{"formula": "LiGaSeS", "sg": "I2₁2₁2₁", "case": "+0.75% equibiaxial strain in (001)", "xc": "HSE06", "lowest optical phonon at the zone centre (negative if imaginary) [cm⁻¹]": 91.92}
{"formula": "PNO", "sg": "P3₂", "xc": "r2SCAN+D4", "remark": "without LO-TO splitting", "highest zone-center phonon frequency [cm-1]": 1343}
{"formula": "ordered Cd₀.₅Hg₀.₅S₀.₂₅Se₀.₇₅", "sg": "P3m1", "xc": "vdW-DF3-opt1", "theoretical band gap [eV]": 0.00}
{"formula": "Al₂N", "sg": "R-3m", "xc": "SCAN+rVV10", "formation energy [eV/atom]": -0.72}